Calculated properties

* rhombohedral CrGeOS (R3m): r²SCAN+rVV10 states at the Fermi level per eV per atom of its element (Cr 3d) 0.56, states at the Fermi level per eV per atom of its element (Ge 4s) 0.071, states at the Fermi level per eV per atom of its element (Ge 4p) 0.28, states at the Fermi level per eV per atom of its element (O 2p) 0.14, states at the Fermi level per eV per atom of its element (S 3p) 0.11
* NaSn(CO3)(PO4) (P21/m): r²SCAN field gradient Vzz (Na) 1.42 ×10²¹ V/m², field gradient's asymmetry (Na) 0.87, quadrupole coupling size (Na) 3.56 MHz, highest NQR line (Na) 2.00 MHz, field gradient Vzz (Sn) -7.21 ×10²¹ V/m², field gradient's asymmetry (Sn) 0.30
* tetragonal Pd$_{12}$Sn$_{3}$Te (P4/mmm): r²SCAN absorption of a small sphere in water (400 to 700 nm) 14 μm²/μm³, absorption of a small sphere in water (700 to 1350 nm) 3.1 μm²/μm³
* tetragonal Ca$_{2}$AgZn$_{7}$ (P$\bar{4}$m2): r²SCAN colour CIELAB (L*) 92, colour CIELAB (a*) -1, colour CIELAB (b*) 8, colour CIELAB (C*) 8
* MnFeGa (Pnma): r²SCAN elastic constant (C44) 57.5 GPa, elastic constant (C55) 44.0 GPa, elastic constant (C66) 106 GPa
* Ti3Mn2Si3 (Cmcm): r²SCAN shear modulus 83.2 GPa, Young's modulus 205 GPa, Poisson ratio 0.23, density 4.87 g/cm³, hydrostatic bulk modulus 124 GPa, universal anisotropy index 0.63
* orthorhombic Y$_{2}$O$_{2}$(CO$_{3}$) (Ama2): r²SCAN shifted to the HSE06 gap refractive index at long wavelengths 1.83, electronic permittivity 3.34, refractive index at 589 nm 1.85, birefringence at long wavelengths 0.067, birefringence at 589 nm 0.069, Abbe number 53
* monoclinic Zr$_{5}$Ti$_{7}$O$_{24}$ (Pc): r²SCAN electron density of states mass 8.8 m_e, effective density of conduction states at 300 K 6.5e+20 per cm³, distance to the next conduction band 0.00 eV, hole mass 6.4 m_e, hole density of states mass 7.5 m_e, effective density of valence states at 300 K 5.2e+20 per cm³